First-principles data

compound	symmetry	system	functional	remark	net magnetization [μB/atom]	measured
monoclinic vanadium chloride VCl3	C2/c	pressurized to 2 GPa	HSE06+D3(BJ)	-	0.5	-
Mg4CeNdSi4	I4/mmm	+2.25% shear strain between [110] and [001]	MS-PBEl	-	0.4	-
rhombohedral Ca-Co-Zn compound Ca2Co3Zn	R-3m	-	r²SCAN	-	0.6	-
trigonal Fe-Co-Pt compound Fe3Co4Pt3	P3m1	-	vdW-DF2	-	1.6	-
tetragonal barium iron lead oxide Ba2FePbO6	P4/mmm	-	HSEsol	-	0.4	-
tetragonal Co-Ni compound Co3Ni2	P4/mmm	(110) in-plane biaxial strain of +0.75%	HSE	-	1.4	unstrained Co0.6Ni0.4 (alloy, Fm-3m): saturation moment per atom = 1.33 μB
monoclinic Fe-Co-Pt-Ni compound FeCoPt6Ni6	Cm	-	r²SCAN	-	0.8	-
rhombohedral lithium iron selenide LiFeSe2	R-3m	-	HSE	-	1.2	-
YbFeIn5	P4/mmm	-	v2-sregTM	not the ground state; 4f moments left out	0.3	-
tetragonal Fe-Pd compound FePd3	P4/mmm	-	r²SCAN	-	0.0	FePd3 (Cu3Au type, Pm-3m): saturation moment per atom = 1.1 μB (atomically ordered, low temperature)
β-O	-	-	TPSS	-	1.0	-
cubic Mn-Ni compound MnNi7	Im-3m	fixed MnFe7 cell	HSE	-	1.4	-
Mn3Si	Pm-3n	on the lattice of Mo3Si	HISS	-	3.0	-
monoclinic Co-Rh-Pt compound Co2Rh3Pt2	C2/m	-	vdW-DF2	-	0.8	-
Mn2Fe2PtNi3	I4mm	-	GGA-PBEsol	-	1.3	-
VPd6In	P4/mmm	-	r2SCAN+SOC	-	0.1	-